First-principles data

compound  symmetry  system  theory  remark  result
NaSrSb  P-62m  -  HSE06@PBE  -  calculated bandgap 1.67 eV
InBP2  P3m1  -  DFT (PBEsol)  -  formation enthalpy 0.15 eV per atom
zirconium niobium silicide (ZrNbSi)  No. 156  -  MACE-MPA-0 (machine-learned potential)  -  formation enthalpy -0.15 eV per atom
SrZn2Sb2  P-3m1  +4.5% biaxial strain in the (0001) plane  PBE+D3(BJ)  doubtful  DOS within ~0.2 eV of EF 0.075 states/eV per atom